DFT results

Within rev-vdW-DF2, CoCl2* + SiH3* -> CoCl* + SiH3Cl* on Co/Si-terminated CoSi (100) is found to have a Co-Cl separation at the saddle point for the dissociating bond of 2.72 Å, a transition-state Cl–Si distance for the bond being formed of 2.81 Å, a modulus of the imaginary harmonic frequency of the transition structure on a rigid slab of 140 cm⁻¹, a net Bader charge on the adsorbate in the activated complex of -0.69 e and a ΔE_ZPE‡ for the forward reaction of -0.01 eV.